Si at the Σ11 symmetric tilt grain boundary of bcc Mo with boundary plane (113) and tilt axis [1-10] (most stable interstitial site, one solute atom per 0.99 nm²) was studied in r2SCAN meta-GGA (remark: this method missed its lab check), where its segregation energy from a substitutional site in bulk Mo (negative if bound) equals -0.28 eV.